Relaxed structures from a DFT study of S on P's site at the perfect screw dislocation in InP (F-43m)

They can include metastable forms and reference structures, such as a clean host or a free molecule. Learned potentials proposed many of the starting structures, and made any amorphous part.

The defect in the dipole's cell (In288P287S, charge -1), relaxed in r2SCAN:
576
Lattice="22.1075 -20.4519 2.0873 21.4886 20.4519 -2.0897 0 0 16.707" pbc="T T T"
In 31.322 10.637 -1.015
P 14.401 9.722 -0.81
P 28.898 9.837 -0.794
In 14.394 7.167 -0.714
P 26.499 6.42 -0.606
P 21.651 9.803 -0.571
In 16.807 10.59 -0.64
In 24.061 10.675 -0.612
P 16.809 13.144 -0.606
In 26.461 14.112 -0.635
P 19.253 6.372 -0.55
In 21.661 7.245 -0.527
P 24.053 13.235 -0.537
In 19.21 14.023 -0.507
In 19.283 3.82 -0.393
P 19.193 16.576 -0.34
In 21.587 17.465 -0.317
In 35.293 0.361 0.047
In 42.363 0.417 0.03
P 21.493 20.011 -0.017
In 6.02 0.501 0.11
P 26.759 -3.796 0.39
In 14.698 -3.078 0.408
P 5.917 3.04 0.417
In 29.174 -2.917 0.487
In 31.249 0.584 0.487
In 37.425 3.759 0.48
P 12.347 -4.05 0.738
P 35.025 2.862 0.693
In 8.326 3.852 0.676
P 31.642 -7.203 0.842
In 12.285 -6.569 0.823
P 8.33 6.418 0.777
In 32.558 7.221 0.928
P 10.753 9.778 1.005
P 32.553 9.787 1.038
In 10.748 7.214 1.123
P 9.838 -7.253 1.19
In 34.048 -6.378 1.235
In 13.18 10.577 1.244
P 34.015 -3.803 1.309
In 30.142 3.966 1.335
P 30.115 6.501 1.257
In 27.693 10.704 1.32
P 13.23 2.887 1.372
P 15.619 6.331 1.409
P 27.696 13.268 1.416
P 11.148 -0.615 1.519
In 18.029 7.198 1.523
In 25.285 7.278 1.482
P 18.024 9.754 1.462
P 25.281 9.838 1.463
In 20.431 10.629 1.52
In 15.594 13.984 1.478
P 4.944 -3.781 1.648
In 7.342 -2.876 1.568
P 27.754 3.013 1.63
In 15.63 3.774 1.573
P 22.875 6.405 1.567
P 20.423 13.186 1.578
In 22.827 14.063 1.572
In 36.444 -3.064 1.657
P 20.493 2.964 1.726
In 22.896 3.847 1.716
P 22.797 16.616 1.751
In 27.717 0.442 1.946
P 25.336 -0.416 2.045
In 13.458 0.38 1.997
In 20.586 0.419 2.039
P 18.194 -0.47 2.099
P 36.381 -0.528 2.141
In 2.381 0.458 2.088
P 7.236 -0.355 2.175
In 38.773 0.384 2.15
P 20.806 -17.486 2.414
In 23.205 -16.598 2.417
P 23.103 -3.836 2.377
In 18.282 -3.019 2.375
In 25.508 -2.951 2.426
P 15.883 -3.897 2.522
P 38.669 2.926 2.53
In 4.717 3.88 2.523
P 23.183 -14.043 2.566
In 18.333 -13.259 2.615
In 25.591 -13.171 2.642
In 20.739 -9.824 2.613
P 20.731 -7.266 2.554
In 23.139 -6.389 2.557
P 15.924 -14.129 2.728
P 18.331 -10.698 2.672
P 25.594 -10.611 2.666
P 28.01 -7.171 2.709
In 15.894 -6.452 2.665
P 30.463 -3.74 2.687
In 11.037 -3.021 2.698
In 28.002 -9.73 2.805
P 9.552 3.123 2.836
In 13.486 -9.862 2.892
P 13.49 -7.306 2.925
In 30.434 -6.314 2.887
In 33.787 3.792 2.881
P 33.785 6.36 2.975
In 9.484 0.588 3.089
In 31.332 10.67 3.162
P 35.299 -7.325 3.298
In 8.628 -6.332 3.322
In 31.219 0.67 3.311
P 11.986 6.342 3.262
P 31.341 3.206 3.449
In 11.989 3.772 3.386
In 28.895 7.313 3.378
P 14.394 9.741 3.373
P 28.903 9.87 3.391
P 8.664 -3.756 3.52
In 32.849 -2.996 3.471
In 14.4 7.184 3.468
In 16.806 10.592 3.54
In 26.46 14.1 3.536
P 19.244 6.354 3.63
P 26.493 6.439 3.568
In 21.653 7.234 3.649
P 21.649 9.792 3.607
In 24.058 10.667 3.565
P 16.805 13.148 3.577
P 24.052 13.225 3.639
P 37.7 -3.918 3.716
P 16.852 2.917 3.712
In 26.516 3.879 3.692
In 19.208 14.025 3.675
In 3.706 -2.947 3.784
P 24.111 3.007 3.818
In 19.262 3.797 3.789
P 19.184 16.578 3.846
In 40.091 -3.028 3.852
In 21.579 17.469 3.868
P 21.789 -0.446 4.139
P 28.978 -0.35 4.076
In 16.892 0.379 4.126
In 24.162 0.46 4.111
P 14.453 -0.49 4.244
P 40.04 -0.481 4.171
P 3.534 -0.413 4.168
In 42.417 0.418 4.193
P 21.482 20.014 4.191
In 35.269 0.39 4.295
In 5.906 0.458 4.25
In 21.892 -2.991 4.444
P 24.425 -17.448 4.487
In 19.583 -16.646 4.531
P 19.494 -3.876 4.473
In 19.521 -6.429 4.639
P 26.741 -3.779 4.565
In 14.635 -3.035 4.584
P 5.942 3.02 4.597
P 19.559 -14.087 4.688
P 26.803 -14.018 4.737
In 21.964 -13.209 4.663
P 21.959 -10.651 4.704
In 24.369 -9.776 4.741
P 17.117 -7.302 4.738
P 24.362 -7.217 4.666
In 29.144 -2.871 4.65
P 32.949 -0.606 4.702
In 37.439 3.777 4.669
In 17.122 -9.858 4.775
In 26.773 -6.337 4.763
In 14.715 -13.278 4.852
In 29.212 -13.166 4.92
P 14.717 -10.723 4.938
P 29.212 -10.611 4.909
P 12.194 -3.778 4.888
P 35.04 2.9 4.881
In 8.325 3.964 4.898
P 31.641 -7.248 5.018
In 12.232 -6.372 4.992
P 8.316 6.496 4.968
In 31.635 -9.805 5.14
In 32.541 7.224 5.109
P 10.755 9.784 5.185
P 32.547 9.791 5.211
In 10.756 7.225 5.298
P 9.834 -7.213 5.371
In 34.088 -6.556 5.385
P 34.151 -4.037 5.432
In 13.181 10.578 5.449
P 30.105 6.489 5.452
In 27.68 10.709 5.503
P 13.213 2.826 5.586
In 30.086 3.938 5.561
P 15.611 6.31 5.589
P 18.022 9.748 5.639
P 25.275 9.833 5.643
P 27.677 13.264 5.6
In 7.366 -2.921 5.72
P 22.871 6.405 5.745
In 18.022 7.188 5.702
In 25.279 7.273 5.665
In 20.431 10.626 5.697
In 15.589 13.983 5.664
In 22.834 14.066 5.748
P 4.953 -3.797 5.819
In 36.501 -3.082 5.819
P 27.697 3.05 5.804
In 15.616 3.746 5.765
P 20.428 13.184 5.755
P 20.495 2.963 5.901
In 22.897 3.849 5.893
P 22.81 16.622 5.925
In 9.459 0.553 6.042
In 27.739 0.502 6.104
P 18.187 -0.483 6.198
P 36.558 -0.549 6.245
P 25.353 -0.398 6.22
In 20.57 0.415 6.184
P 7.119 -0.413 6.304
In 38.89 0.39 6.305
In 2.38 0.456 6.31
In 13.354 0.343 6.432
In 18.268 -3.027 6.536
P 20.812 -17.488 6.591
In 23.208 -16.604 6.592
P 23.103 -3.831 6.562
In 25.503 -2.934 6.61
P 23.186 -14.048 6.743
P 20.732 -7.262 6.738
In 23.139 -6.385 6.739
P 15.871 -3.91 6.655
P 38.686 2.921 6.703
In 4.714 3.877 6.676
In 18.338 -13.249 6.795
In 25.591 -13.175 6.821
P 25.584 -10.619 6.841
In 20.741 -9.819 6.795
In 15.891 -6.465 6.825
P 30.405 -3.805 6.818
P 15.931 -14.114 6.918
P 18.333 -10.69 6.857
P 27.988 -7.206 6.878
In 13.481 -9.863 7.031
In 27.998 -9.762 6.976
P 13.478 -7.304 7.022
P 32.928 -0.61 6.961
P 9.542 2.988 6.967
In 30.407 -6.36 7.05
In 11.043 -3.128 7.131
In 33.728 3.775 7.055
P 33.764 6.348 7.149
In 31.322 10.649 7.344
In 32.838 -3.135 7.392
P 11.97 6.341 7.438
P 35.293 -7.327 7.525
In 8.607 -6.351 7.515
In 11.941 3.776 7.54
P 11.149 -0.612 7.611
P 31.311 3.034 7.572
In 14.394 7.168 7.646
In 28.881 7.327 7.553
P 14.398 9.723 7.557
P 28.891 9.874 7.571
P 8.614 -3.791 7.734
In 16.806 10.59 7.718
In 24.063 10.675 7.746
In 26.464 14.109 7.725
P 19.256 6.371 7.81
P 26.486 6.438 7.752
In 21.664 7.244 7.832
P 21.654 9.801 7.788
P 16.806 13.145 7.757
P 24.055 13.233 7.821
P 37.689 -3.92 7.918
P 16.888 2.93 7.896
In 26.503 3.879 7.904
In 19.208 14.022 7.85
In 40.076 -3.027 8.04
In 3.721 -2.937 7.955
P 24.099 3.004 8.002
In 19.286 3.818 7.968
P 19.187 16.574 8.021
In 21.582 17.462 8.041
P 28.852 -0.436 8.214
In 35.121 0.316 8.209
P 21.748 -0.439 8.317
In 17.102 0.402 8.303
In 24.138 0.454 8.278
P 14.769 -0.534 8.397
P 39.998 -0.487 8.4
P 3.624 -0.398 8.355
In 42.373 0.414 8.397
In 31.176 0.587 8.412
P 21.488 20.006 8.354
In 6.023 0.5 8.469
P 19.474 -3.869 8.648
In 21.877 -2.985 8.622
P 24.42 -17.447 8.669
In 19.591 -16.64 8.711
P 26.727 -3.808 8.734
In 21.967 -13.212 8.838
P 24.356 -7.23 8.844
In 19.508 -6.424 8.818
In 14.701 -3.076 8.765
In 29.139 -2.936 8.824
P 5.919 3.039 8.774
In 37.392 3.735 8.825
P 19.563 -14.086 8.864
P 26.805 -14.018 8.916
P 21.959 -10.656 8.881
In 24.367 -9.784 8.92
P 17.099 -7.294 8.919
In 26.766 -6.358 8.938
In 14.692 -13.265 9.031
In 17.105 -9.855 8.955
P 34.992 2.819 9.011
In 8.327 3.853 9.032
In 29.207 -13.147 9.13
P 14.689 -10.697 9.114
P 29.212 -10.596 9.099
P 12.349 -4.046 9.094
P 8.331 6.419 9.134
P 31.631 -7.235 9.191
In 12.287 -6.564 9.179
In 31.641 -9.794 9.321
In 32.552 7.224 9.291
P 10.752 9.782 9.365
P 32.552 9.79 9.394
P 9.84 -7.243 9.546
In 10.749 7.219 9.479
In 34.041 -6.419 9.552
P 34.042 -3.856 9.563
P 30.111 6.503 9.609
In 13.173 10.603 9.603
P 13.231 2.89 9.729
In 30.128 3.966 9.681
In 27.693 10.707 9.697
P 15.619 6.335 9.769
P 18.023 9.757 9.82
P 25.281 9.841 9.825
P 27.697 13.27 9.78
In 15.576 14.013 9.825
In 7.343 -2.876 9.924
P 11.149 -0.613 9.874
In 15.63 3.778 9.931
P 22.878 6.404 9.928
In 18.029 7.2 9.88
In 25.286 7.281 9.851
In 20.43 10.631 9.876
P 20.42 13.187 9.936
In 22.825 14.062 9.928
P 4.946 -3.783 10.006
In 36.443 -3.027 9.979
P 27.741 3.015 9.967
P 20.498 2.963 10.088
In 22.9 3.847 10.084
P 22.794 16.615 10.108
In 27.696 0.444 10.297
P 36.246 -0.502 10.38
P 25.317 -0.42 10.394
In 13.459 0.382 10.353
In 20.591 0.418 10.413
P 18.198 -0.47 10.462
P 7.239 -0.355 10.533
In 38.665 0.369 10.463
In 2.376 0.456 10.45
P 23.102 -3.839 10.733
In 18.284 -3.019 10.735
P 20.805 -17.489 10.776
In 23.204 -16.601 10.776
In 25.508 -2.952 10.787
P 23.18 -14.047 10.923
P 20.728 -7.271 10.909
In 23.135 -6.391 10.914
P 15.884 -3.897 10.878
P 38.635 2.912 10.878
In 4.717 3.881 10.879
In 18.322 -13.269 10.968
In 25.587 -13.177 10.998
P 18.326 -10.706 11.026
P 25.586 -10.618 11.021
In 20.734 -9.829 10.968
In 15.895 -6.453 11.021
P 30.445 -3.782 10.976
P 15.913 -14.146 11.077
P 27.997 -7.189 11.058
In 11.039 -3.019 11.053
In 13.487 -9.863 11.249
In 27.994 -9.741 11.158
In 30.417 -6.33 11.228
In 31.348 0.555 11.241
P 9.554 3.126 11.191
In 33.772 3.758 11.216
P 13.491 -7.306 11.281
P 33.782 6.333 11.321
In 9.486 0.591 11.444
In 31.333 10.661 11.522
In 32.85 -2.936 11.614
P 11.986 6.349 11.619
P 35.278 -7.294 11.658
In 8.63 -6.331 11.681
P 31.349 3.081 11.712
In 11.989 3.778 11.741
P 14.386 9.762 11.731
In 14.396 7.2 11.823
In 28.916 7.278 11.754
P 28.91 9.843 11.757
P 8.666 -3.756 11.876
P 26.503 6.431 11.928
In 16.8 10.609 11.89
In 24.056 10.667 11.925
P 16.791 13.166 11.924
In 26.459 14.101 11.896
P 19.245 6.354 11.985
In 21.653 7.235 12.007
P 21.648 9.793 11.963
P 24.052 13.225 11.995
In 19.197 14.035 12.026
P 37.666 -3.886 12.067
In 3.703 -2.949 12.139
P 16.854 2.916 12.067
In 19.264 3.797 12.147
In 26.537 3.87 12.05
In 40.063 -3.018 12.202
P 24.129 3.001 12.18
P 19.167 16.59 12.196
In 21.566 17.472 12.219
P 29.069 -0.324 12.332
P 39.966 -0.471 12.499
P 3.535 -0.415 12.525
P 21.817 -0.443 12.508
In 16.892 0.379 12.485
In 42.36 0.415 12.54
In 24.202 0.452 12.489
P 21.461 20.018 12.528
P 14.453 -0.491 12.6
In 35.028 0.27 12.608
In 5.906 0.459 12.606
P 24.425 -17.449 12.844
P 19.501 -3.877 12.83
In 21.901 -2.99 12.804
P 32.757 -0.75 12.788
In 19.552 -16.658 12.883
P 26.777 -3.77 12.91
In 14.634 -3.036 12.94
In 29.191 -2.832 12.943
P 19.547 -14.097 13.041
In 21.955 -13.214 13.017
P 24.369 -7.215 13.02
In 19.522 -6.431 12.995
P 5.944 3.021 12.951
In 37.383 3.736 13.021
P 26.805 -14.016 13.092
P 21.957 -10.654 13.059
In 17.119 -9.865 13.13
In 24.368 -9.774 13.095
P 17.118 -7.307 13.093
In 26.781 -6.326 13.113
In 14.707 -13.293 13.205
P 12.194 -3.781 13.243
P 34.994 2.829 13.22
In 29.213 -13.158 13.275
P 14.715 -10.735 13.291
P 29.216 -10.604 13.263
In 12.232 -6.376 13.348
In 8.326 3.969 13.252
P 8.318 6.502 13.323
P 31.647 -7.223 13.368
In 31.636 -9.779 13.495
In 32.549 7.191 13.463
P 10.754 9.801 13.54
P 32.548 9.764 13.565
P 9.834 -7.22 13.728
In 34.084 -6.469 13.749
P 34.106 -3.946 13.74
In 10.756 7.239 13.652
P 30.138 6.373 13.799
In 13.173 10.613 13.805
P 13.212 2.826 13.938
In 30.162 3.784 13.901
P 15.61 6.313 13.936
In 27.684 10.699 13.858
In 25.284 7.265 14.021
P 18.02 9.754 13.986
P 25.276 9.826 13.998
In 20.428 10.631 14.048
P 27.678 13.255 13.955
In 15.581 13.999 14.018
In 7.366 -2.921 14.074
In 15.613 3.748 14.115
P 22.874 6.402 14.1
In 18.019 7.194 14.052
P 20.424 13.19 14.102
In 22.83 14.07 14.098
P 4.953 -3.797 14.175
In 36.459 -3.051 14.183
P 27.733 3.026 14.157
In 22.907 3.847 14.247
P 20.502 2.963 14.256
P 22.807 16.626 14.271
In 27.88 0.482 14.426
In 9.459 0.554 14.395
In 20.58 0.414 14.541
P 18.195 -0.484 14.552
P 36.446 -0.509 14.596
P 25.455 -0.392 14.582
In 38.806 0.377 14.645
P 7.121 -0.414 14.657
In 2.364 0.458 14.655
In 13.35 0.343 14.784
P 20.795 -17.49 14.941
In 23.195 -16.606 14.943
P 23.13 -3.825 14.917
In 18.269 -3.028 14.89
P 15.872 -3.914 15.009
In 25.539 -2.932 14.956
In 4.712 3.881 15.027
P 23.184 -14.048 15.095
In 18.321 -13.264 15.149
In 20.738 -9.822 15.149
P 20.738 -7.262 15.093
In 23.147 -6.381 15.092
P 38.668 2.918 15.052
In 25.591 -13.168 15.173
P 18.33 -10.701 15.211
P 25.593 -10.611 15.194
P 28.01 -7.182 15.23
In 15.889 -6.469 15.179
P 30.435 -3.744 15.171
P 15.916 -14.144 15.27
In 28.006 -9.742 15.328
P 9.542 2.989 15.32
In 13.478 -9.875 15.384
P 13.477 -7.315 15.376
In 30.428 -6.31 15.398
In 33.744 3.726 15.401
In 11.041 -3.131 15.484
P 33.768 6.313 15.508
In 32.865 -3.081 15.769
P 11.971 6.342 15.787
P 35.276 -7.286 15.89
In 8.606 -6.355 15.869
In 11.941 3.777 15.891
In 28.905 7.279 15.877
P 11.147 -0.614 15.964
S 33.101 -0.589 16.045
P 31.356 2.932 15.999
P 8.613 -3.795 16.088
P 16.886 2.929 16.244
P 37.673 -3.902 16.272
In 3.718 -2.933 16.305
In 26.528 3.859 16.254
In 40.065 -3.019 16.397
P 24.116 3 16.353
P 28.971 -0.415 16.616
In 17.097 0.401 16.65
In 24.18 0.449 16.616
P 14.766 -0.537 16.747
P 39.98 -0.475 16.73
P 3.62 -0.394 16.698
P 21.778 -0.436 16.665
P 24.416 -17.445 17.017
P 19.482 -3.867 16.999
In 21.886 -2.983 16.969
In 19.574 -16.644 17.06
P 19.56 -14.088 17.216
In 21.965 -13.212 17.189
P 21.963 -10.654 17.234
P 24.369 -7.222 17.197
In 19.509 -6.424 17.169
P 26.807 -14.013 17.267
In 17.103 -9.858 17.306
In 24.372 -9.778 17.272
P 17.1 -7.296 17.271
In 26.78 -6.347 17.29
In 14.688 -13.278 17.381
In 29.209 -13.137 17.483
P 14.688 -10.707 17.467
P 29.218 -10.583 17.452
In 31.644 -9.77 17.675
